Computed values

According to MACE-MPA-0 (machine-learned potential), Ag2Cu7Sn3 (space group P3m1) has an average volume per atom of 16 A^3/atom. According to AM05, Mg2Zn3S5 (space group R3m) has an average volume per atom of 21 A^3/atom.